Simulation summary

We ran PET-MAD-S 1.6+D3(BJ) (machine-learned potential) on Mg2SrP2 (space group No. 164) ([0001] axis strained uniaxially by +0.8%) and found that its κl,avg (300 K) is 7.325 W/m·K, its lattice contribution to the thermal conductivity normal to the c axis at 300 K is 7.836 W/m·K, its lattice thermal conductivity parallel to c (300 K) is 6.304 W/m·K and its average lattice thermal conductivity of the isotopically pure crystal at 300 K is 7.432 W/m·K.

We ran HISS+SOC on Al5P3Sb2 (space group R3m) (-4.5% biaxial strain in the (10-10) plane, other dimensions held) and found that its calculated band-gap energy is 0.2 eV.

When GaInZn4Sr2Ge2 (space group No. 38) (fixed Sr2Zn4AlGaGe2 cell) is calculated with DFT (r2SCAN), the near-Fermi-level density of states (DOS, window half-width ≈ 0.2 eV) is 0.226 states/eV per atom.

When YClIBr (space group No. 5) is calculated with r²SCAN+D3(BJ), the formation enthalpy is -2.3 eV/atom.

We ran MACE-MPA-0 (machine-learned potential) on ZrTa5Pt2 (space group P-4m2) and found that its volume is 18 A^3/atom.

When Pd2InAu (space group No. 123) is calculated with N12, the formation enthalpy is -0.4 eV/atom.

When Al4RhBaSi2 (space group No. 123) is calculated with DFT-PBEsol, the C33 is 160.0 GPa, the C44 is 60.78 GPa, the Poisson's ratio νH in the Hill approximation is 0.247, the longitudinal wave velocity of the polycrystalline aggregate is 6.114 km/s, the polycrystalline transverse sound velocity is 3.543 km/s and the θD from the mean sound velocity is 441.1 K.

When Ag4C2SO5 (space group No. 6) is calculated with HSEsol, the effective mass of electrons is 0.89 m_e.

We ran DFT (r2SCAN) on PdTiTe4 (space group No. 164) (fixed PtPdTe4 cell) and found that its calculated band-gap energy is 0.0 eV.

We ran DFT (r2SCAN) on Ge2Si3 (space group No. 74) and found that its volume is 21 A^3/atom.

When CdCN2 (cadmium cyanamide) (space group No. 166) ([1-100] axis strained uniaxially by +1.5%) is calculated with HSE06@PBE, the calculated band-gap energy is 3.5 eV.

When Cu3Li (space group No. 166) is calculated with mBEEF, the volume is 11 A^3/atom.

We ran BLYP on PbTiO3 (space group C2/m) and found that its calculated band-gap energy is 2.5 eV.

We ran DFT-PBEsol on In5AsSb4 (space group R3m) and found that its lowest Γ-point phonon frequency excluding acoustic modes (imaginary reported as negative) is 24.93 cm-1.

When SnBrI3 (space group P21) (at 2 GPa) is calculated with DFT (LDA), the volume is 35 A^3/atom.

When Pb2Sn3SeTe4 (space group No. 12) is calculated with PET-OMat-S (machine-learned potential), the volume is 33 A^3/atom.